At the r²SCAN+rVV10 level, ScLaSe3 (Pnma) shows an E(VB) − E(VB−1) of 0.05 eV.

At the r²SCAN+rVV10 level, C8H7Cl2N3S (P-1) shows a ⟨V_Bader⟩(C) of 9.7 Å³, a ⟨V_Bader⟩(H) of 5.0 Å³, a ⟨V_Bader⟩(N) of 14.2 Å³, a ⟨V_Bader⟩(S) of 30.3 Å³ and a ⟨V_Bader⟩(Cl) of 30.6 Å³.

At the DFT-r2SCAN level, Li3Si9B36C (R3m) shows a Vzz(Li) of -0.07 ×10²¹ V/m², a (Vxx − Vyy)/Vzz at the Li site of 0.84, a Li quadrupolar coupling constant CQ (absolute value) of 0.067 MHz, a position of the highest-frequency peak in the lithium NQR spectrum of 0.037 MHz, a Vzz(C) of -1.18 ×10²¹ V/m² and a (Vxx − Vyy)/Vzz at the C site of 0.00.

According to DFT-r2SCAN, Ga2Co3Ti (P4/mmm) has an ε2^inter(0.5 eV) of 7.7, an ε2^inter(0.75 eV) of 27, an ε2^inter(1 eV) of 22, an ε2^inter(1.25 eV) of 17, an ε2^inter(1.5 eV) of 18 and an ε2^inter(2 eV) of 20.

According to r²SCAN+rVV10, PdRb2Br4Cl2 (I4/mmm) has a hole eff. mass (ab plane) of 0.72 m_0.

At the r²SCAN+rVV10 level, C3H4Cl2CuN2S (P21/c) shows a 3d-projected electron count per Cu site in the occupied bands of 9.3, a band center ε_3d − E_VBM of occupied Cu states of -2.08 eV, a 2p-projected electron count per C site in the occupied bands of 2.7, a band center ε_2p − E_VBM of occupied C states of -5.26 eV, a 2p-projected electron count per N site in the occupied bands of 3.4 and a band center ε_2p − E_VBM of occupied N states of -5.45 eV.

At the r²SCAN+rVV10 level, Fe4K7Te8 (Cc) shows a 3p-projected electron count per K site in the occupied bands of 6.0, a band center ε_3p − E_VBM of occupied K states of -14.18 eV, a 3d-projected electron count per Fe site in the occupied bands of 6.6, a band center ε_3d − E_VBM of occupied Fe states of -3.17 eV, a 5s-projected electron count per Te site in the occupied bands of 1.8 and a band center ε_5s − E_VBM of occupied Te states of -10.53 eV.

According to DFT-r2SCAN, K2NaCa2TiSi7O20H (P-1) has a bulk modulus of 67 GPa.